Simulation summary

Within r2SCAN on r2SCAN+rVV10 geometries, a C atom (in a molecule with no bond to the surface; bonded to 3 H and O; one of 3 alike) of intact adsorbed PO(OMe)3 on (101) surface of α-cristobalite SiO2 with a single-silanol density of 4.9 nm⁻² (coverage 0.61 per nm²) is found to have a net Bader charge of the carbon atom in the ground state of 0.44 e, a final-state Bader charge of C, including the core-hole charge of -0.57 e, a change in adsorbate Bader electron population from the ground state to the core-hole state (overestimates electron transfer) of 0.05 and a peak-to-peak variation of the initial-state carbon 1s shift among like atoms of 0.29 eV.